Calculated properties

* AlVO4 (aluminum vanadate) (#65): LAK (remark: doubtful: it includes the strain energy of another functional's geometry) formation energy per atom -2.85 eV per atom